Computed values

HSE06 on r²SCAN geometries run on amorphous gallium zinc oxide with an atomic Ga:Zn ratio of 1:2, Zn atom (bonded to 4 O; 3.88 Å from the defect) at interstitial H (charge -1; as a hydroxyl; nearest metals Zn at 2.4 Å, Zn at 2.4 Å, Ga at 2.5 Å, Zn at 2.9 Å and Zn at 3.1 Å) (remark: such values missed their lab check; a learned potential made the glass; metals trap two of the electrons, and in HSE06 such forms are almost never as stable as charge +1; includes a lasting rearrangement of the glass) finished: quadrupole coupling C_Q of ⁶⁷Zn = -24.8 MHz
DFT-r2SCAN run on C dangling bond (backed by three Si) with added H near the interface of nitrided SiO2 on 4H-SiC(11-20), 4H-SiC side, 0.8 Å from interface no. 1 (remark: one site in one model; a lower structure may be missing; the same calculation in HSE06 missed its lab check) finished: passivation reaction energy (negative if exothermic) exchanging atoms with H2 molecules (Fermi level at mid-gap of 4H-SiC) = -2.04 eV
PBEsol on r²SCAN geometries run on RhSi (Pnma), Li in solid solution, chemical potentials bounded by the elemental phases or spontaneous vacancy formation, competing compounds not considered (remark: not checked against measurements) finished: equilibrium activation energy of diffusion as an interstitial, from its most stable site (Rh-rich) = 2.33 eV, equilibrium activation energy of diffusion as an interstitial, from its most stable site (Si-rich) = 2.46 eV
optB88-vdW on rev-vdW-DF2 geometries run on clean tantalum (110) surface, ordered monolayer of the alkyne C8H6 (R-C≡CH → RCC* + ½ H2, R = phenyl), 3.72 molecules/nm², 2 per cell (remark: not checked against measurements) finished: reaction energy per molecule (from the uncoated surface and the gas, negative if favourable) = -4.21 eV
HISS run on 4H-SiC (P63mc), Al on Si's site next to a vacancy of Si, on the hexagonal site of Si and the quasi-cubic site of Si, net spin 2 μB at charge -1 and 3 μB at charge -2 (remark: the same atoms are lower as another defect; the spin is unsure; may be a broken-symmetry spin state; the pair isn't bound at some charges; such values missed their lab check) finished: relaxation energy (charge -1, from the geometry of charge -2) = 0.26 eV, Huang Rhys factor (charge -1, from the geometry of charge -2) = 3.8, effective phonon energy (charge -1, along the -1/-2 configuration coordinate) = 56 meV, relaxation energy (charge -2, from the geometry of charge -1) = 0.26 eV, Huang Rhys factor (charge -2, from the geometry of charge -1) = 3.8, effective phonon energy (charge -2, along the -1/-2 configuration coordinate) = 56 meV
B3LYP-D4/C-PCM with no outer waters run on [Bi(C5H7O2)(OH)(H2O)2]+ in aqueous media, roughly square pyramidal, singlet, ligand bound by 2 carbonyl O; ligand, in any protonation state: acetylacetonate finished: shortest bond length from Bi to the ligand's carbonyl O = 2.268 Å, longest bond length from Bi to the ligand's carbonyl O = 2.275 Å, bond length from Bi to hydroxide = 2.125 Å, shortest bond length from Bi to water = 2.560 Å, longest bond length from Bi to water = 2.590 Å
BEEF-vdW on rev-vdW-DF2 geometries run on clean aluminum (111) surface, ordered monolayer of the thiol C12H10S (R-SH → RS* + ½ H2, R = biphenyl-4-yl), 4.15 molecules/nm², 2 per cell (remark: this kind of calculation missed its lab check; such changes were mostly too negative; a thicker slab binds a little more weakly) finished: change in work function on coating = -0.62 eV
DFT-HSE06 run on HfSiO4 (I41/amd), Mn on Hf's site, charge 0, spin 3/2, about C2v symmetry, nucleus: Si with 4 O at 1.60 to 1.64 Å, 2.66 Å from the atom with the most spin finished: net spin on the atom (in its Voronoi cell) = 0.004 electrons, net s spin on the atom (in its PAW sphere) = 0.002 electrons, net p spin on the atom (in its PAW sphere) = 0.002 electrons, net d spin on the atom (in its PAW sphere) = 0.001 electrons
PBEsol on r²SCAN geometries run on Os (P63/mmc), Bi in solid solution (remark: the same calculation in r2SCAN missed its lab check on differences between solutes) finished: equilibrium activation energy of diffusion by vacancies, from its most stable site = 5.77 eV
PBEsol on HSE06 geometries run on monoclinic HfO2 (P21/c), C on O's site next to Zr on Hf's site, charge -1, spin 1/2, on the O site with 4 Hf at a mean 2.20 Å, about C1 symmetry, nucleus: Hf with 6 O at 2.08 to 2.24 Å and 1 C at 2.21 Å, 2.21 Å from the atom with the most spin (remark: this charge is never the stable one; the isotropic part lacks core polarization) finished: isotropic ¹⁷⁷Hf hyperfine coupling a = -15.7 MHz, axial ¹⁷⁷Hf hyperfine coupling b (A∥ = a + 2b) = -0.42 MHz
HISS run on an O vacancy near the interface of amorphous SiO2 on β-Ga2O3(010), 3.1 Å into the amorphous SiO2 from interface 1, at a site bonded to 2 Si (remark: one site in one model; a nearby site is lower; a lower state of another sort isn't counted; the same calculation in HSE06 missed its lab check) finished: transition level above valence band of β-Ga2O3 (+2/0) = 2.75 eV
rev-vdW-DF2 run on α-cristobalite SiO2(101) surface with 4.9 single silanol groups per nm², band of the bend of OH bonded to Si (the 2nd highest in wavenumber of 3 such; 2 modes per cell) at the reacting site after the step Si-O-H* + HfCl4 → Si-O-HfCl3* + HCl (earlier: SiCl4 binds at O-H and loses Cl as HCl, then H2O replaces the grafted group's Cl with OH, releasing HCl (three times)), in-plane cell area of 1.6 nm² (remark: such values missed their lab check in r2SCAN+rVV10; the product may have lower forms) finished: harmonic wavenumber (intensity-weighted mean) = 1016 cm-1